First-principles data

1. amorphous In-Ga-O with In:Ga = 3:1, In atom (bonded to 5 O; 2.32 Å from the defect) at an O vacancy (charge +2; the missing O was bonded to 4 In; nearest metals In at 2.0 Å, In at 2.2 Å, In at 2.3 Å, In at 3.0 Å and Ga at 3.2 Å): r2SCAN (remark: such values missed their lab check, which had only other elements; a learned potential made the glass) quadrupole coupling C_Q of ¹¹⁵In 162 MHz, field-gradient asymmetry η 0.49
2. clean InN(0001) with a 2×2 In-adatom reconstruction, reaction SiH4(g) → SiH3* + H* (dissociative adsorption; SiH3 goes to the In adatom and H to the In rest atom) at an adatom and the nearest rest atom (bare In and bare In), lateral cell area of 1.30 nm²: r2SCAN+rVV10 (remark: other bonds change too) Bader charge of the reacting Si atom at the transition state 1.72 e, Bader charge of the reacting H atom at the transition state -0.42 e
3. aqueous scission of the silicon–oxygen bond in Si(OSiH3)(OH)2-OH (a molecular model for SiO2) by HF in the presence of H3O⁺, 3 more waters included explicitly, 1 mol dm⁻³ etchant with its components already associated, proceeds associatively: r2SCAN-D4/SMD//B3LYP-D4 (remark: this method missed its lab check) Gibbs energy of the reactant complex relative to the separated reactants (25 °C) 24.1 kJ/mol, Gibbs energy of the first transition state relative to the separated reactants (Si-F forms and 3 H transfers, 25 °C) 59.5 kJ/mol, Gibbs energy of the intermediate relative to the separated reactants (adduct, 25 °C) 18.5 kJ/mol, Gibbs energy of the second transition state relative to the separated reactants (Si-O breaks, 25 °C) 28.4 kJ/mol, Gibbs energy of the product complex relative to the separated reactants (25 °C) -7.0 kJ/mol
4. the reaction C2H2* → CHC* + H* on Al/Ni-terminated NiAl(110): rev-vdW-DF2 C-H distance in the transition state (breaking bond) 1.53 Å, magnitude of the transition state's imaginary frequency (rigid slab) 817 cm-1, net Bader charge on the adsorbate in the transition state -1.54 e, zero-point correction to the forward barrier -0.17 eV
5. hydroxylated α-Al2O3(0001), with 15.3 bridging OH per nm², C atom (in a molecule with no bond to the surface; bonded to 3 H and C) of intact adsorbed EtOH, coverage 0.73 per nm²: HSE06 ΔSCF on r2SCAN+rVV10 geometries core-level C 1s binding energy (from the vacuum level of the adsorbate-free surface, calibrated to one measured line) 289.77 eV
6. isolated neutral P–Hg atom pair, lowest state found, classical two-body scattering using the repulsive portion of V(R), COM collision energy: scalar-relativistic CCSD(T) (remark: not checked against measurements) momentum-transfer cross section (at 100 eV) 4.17 Å², momentum-transfer cross section (at 300 eV) 2.61 Å², momentum-transfer cross section (at 1000 eV) 1.40 Å²
7. reaction Ti(Cp)* → Ti* + (Cp)* on Si-terminated TiSi(210) (axes b < c < a): optB88-vdW//rev-vdW-DF2 (remark: this method puts whole depositions too far uphill) reaction energy (each species adsorbed separately) 1.48 eV
8. vertical heterostructure of one SnS2 monolayer on one polar α-In2Se3-type Ga2Se3 monolayer, 1×1 overlayer on a 1×1 polar layer strained to match it, going from the state polarized away from SnS2 to the state polarized toward it: rev-vdW-DF2 with spin-orbit coupling (remark: not checked against measurements; rough, as the gap is nearly or fully closed) change in the conduction band offset (SnS2's edge minus the polar layer's) -0.550 eV, change in the mean electrostatic potential at SnS2's atoms relative to the polar layer's 0.521 V
9. Pbcn-phase HfO2 supercell with 3.12 Y and 3.12 Sc substituents per 100 cation sites and 1.56 charge-compensating vacancies per 100 O sites, no applied stress, one SQS realization with cell contents Hf30YScO63: r2SCAN+rVV10 (remark: not checked against measurements) shortest edge of the pseudocubic cell 4.948 Å, middle edge of the pseudocubic cell 5.197 Å, longest edge of the pseudocubic cell 5.652 Å
10. polar orthorhombic (Pca21) Hf0.5Zr0.5O2 with Ce on 9.38% of the cation sites, at zero stress, single quasirandom Zr15Hf14Ce3O64 supercell without domain walls, tensor axes: 1 long axis, 3 along P (P = 0 in fluorite): r2SCAN+rVV10 (remark: not checked against measurements) elastic constant C11 370 GPa, elastic constant C22 391 GPa, elastic constant C33 380 GPa, elastic constant C23 134 GPa, elastic constant C13 118 GPa, elastic constant C12 149 GPa
11. a free-standing (001) film of 6 cation layers cut from polar orthorhombic (Pca21) Hf0.5Zr0.5O2, polar axis c, Hf and Zr in alternate planes, 1×2 cell, with 2 × (OH⁻ added on the positive face and H⁺ added on the negative face), doped with 2 La for Hf and 1 O vacancy per 53 Å² cell, dopants in the outermost cation layer at the polarization's positive face: r2SCAN on r2SCAN+rVV10 geometries (remark: not checked against measurements; includes a lasting rearrangement of the host; sensitive to the arrangement of H) change on doping in the vacuum-level step (polarization's positive face minus polarization's negative face) -0.35 eV
12. bare (0001) face of ruthenium, reaction Ru(PhEt)(Et-chd) → Ru(PhEt)* + Et-chd* (Ru(PhEt)(Et-chd) = (1-ethyl-1,4-cyclohexadiene)(ethylbenzene)ruthenium) at a full inhibitor layer of butylphosphonic acid (bound by BuPO3H2 → PC4H10O3* + ½ H2; 5.7 per nm²), less one molecule per cell,, slab cell with a surface area of 1.57 nm²: rev-vdW-DF2//r2SCAN+rVV10 (remark: not checked against measurements; from a constrained structure, not a true saddle; its electronic state is in doubt; the inhibitors move aside, over an unknown barrier; the reference layer relaxed to a lower form) transition-state energy (relative to the separated reactants) 7.43 eV, activation barrier (from the adsorbed state) 8.09 eV, shift of the transition-state energy by the inhibitor (inhibited less uninhibited surface, each at its best site) 9.09 eV
13. InGaZnO4 (amorphous), O atom (bonded to 1 In, 1 Ga and 2 Zn at 1.85 to 2.23 Å), melt-quench model no. 4, without defects: r2SCAN (remark: such values missed their lab check; a learned potential made the glass) quadrupole coupling C_Q of ¹⁷O 2.26 MHz, field-gradient asymmetry η 0.77
14. gas-phase dissociation MoO2Cl2(py) → MoO2Cl2 + pyridine, py: pyridine: ωB97M-V//ωB97X-D3(BJ) (remark: not checked against measurements) bond dissociation energy at 0 K 0.78 eV
15. NiSi in Pnma, Ni-Si divacancy: RPBE + transition-state theory with r2SCAN vibrations (remark: the same calculation in r2SCAN missed its lab check on diffusion in compounds; a lower path may exist) log10 of the defect's own diffusion coefficient in cm²/s at 300 °C (along c) -9.5
16. c-BN, interstitial Al atom (Al_i), dopant-favourable growth limit, μ_Al − μ_Al(elemental) = -0.63 eV: r2SCAN with HSE06 band edges (remark: a lower state may be missing; the guest may have taken a host atom's site; not converged with the cell's size; not checked against measurements) formation energy with Fermi level at valence band top (charge -1) 18.06 eV
17. non-crystalline In–Ga–Zn oxide with [In]:[Ga]:[Zn] = 3:1:1, In atom (bonded to 4 O and 1 H; to 5 O without the defect; 1.87 Å from the defect) at an O vacancy holding two H (charge 0; as two H on metals; the missing O was bonded to 3 In; nearest metals In at 2.0 Å, In at 2.2 Å, In at 2.5 Å, Zn at 2.6 Å and In at 3.6 Å): HSE06 on r2SCAN geometries (remark: such values missed their lab check, which had only other elements; a learned potential made the glass) quadrupole coupling C_Q of ¹¹⁵In 204 MHz
18. a-Si3N4 (4.3 NH2/nm², 4.3 NH/nm²) vs. a-SiO2 (4.1 OH/nm²), initial uptake of HfCl4 after the inhibitor bis(dimethylamino)dimethylsilane (100 Pa; a layer with a one-molecule gap in each cell wherever it stays), precursor pressure at the surface 10 Pa: transition-state theory on HSE06-D3(BJ)//r2SCAN+rVV10 (no better than guessing on published processes) (remark: r2SCAN+rVV10 missed its lab check on sticking probabilities; first steps on ideal surfaces, not a film's selectivity; one patch of a glass that a learned potential made; the slab has a lower form; this approach missed its lab check on selectivity; uptake on Si3N4 may be too high; uptake on SiO2 may be too high) log10 of the uptake rate on Si3N4 over that on SiO2 (150 °C) 0.0, log10 of the uptake rate on Si3N4 over that on SiO2 (250 °C) 0.4, log10 of the uptake rate on Si3N4 over that on SiO2 (350 °C) 1.0
19. P3Pd in Im-3: rev-vdW-DF2 shortest P-P distance 2.226 Å, shortest P-Pd distance 2.439 Å
20. gas-phase dissociative electron attachment e⁻ + Me2SO2 → CH3SO2CH2⁻ + H, parent molecule: dimethyl sulfone: CCSD(T)//ωB97X-D3(BJ) (remark: not checked against measurements) thermochemical threshold energy at 0 K 2.30 eV
21. non-crystalline In–Ga–Zn oxide with [In]:[Ga]:[Zn] = 3:1:2, Zn atom (neighbours O at 1.87, 1.92, 2.00 and 2.02 Å; nearest metal Zn at 2.86 Å; 2.52 Å from the defect) at interstitial H (charge +1; as a hydroxyl; nearest metals Zn at 2.5 Å, In at 2.5 Å, Zn at 2.7 Å, In at 2.8 Å and Ga at 3.5 Å): LAK on r2SCAN geometries (remark: such values missed their lab check; a learned potential made the glass; includes a lasting rearrangement of the glass) quadrupole coupling C_Q of ⁶⁷Zn -25.4 MHz, field-gradient asymmetry η 0.65
22. dissociative attachment process e + SbH2I → H + SbHI⁻ in the gas phase: ωB97M-V//ωB97X-D3(BJ) (remark: not checked against measurements) thermochemical threshold energy at 0 K 0.84 eV
23. gas-phase dissociative ionization e⁻ + MoEtCl4 → MoEtCl3 + Cl⁺ + 2 e⁻: B2GP-PLYP-D3(BJ)//ωB97X-D3(BJ) (remark: not checked against measurements) thermochemical threshold energy at 0 K 15.15 eV
24. β-N4Si3, C-on-Si substitution neighboring a N monovacancy (C_Si–V_N), charge 0, spin 1/2, on the N site with 3 Si at a mean 1.73 Å, about Cs symmetry, nucleus: Si with 3 N at 1.76 to 1.79 Å, 3.34 Å from the atom with the most spin: r2SCAN on HSE06 geometries net spin on the atom (in its Voronoi cell) 0.014 electrons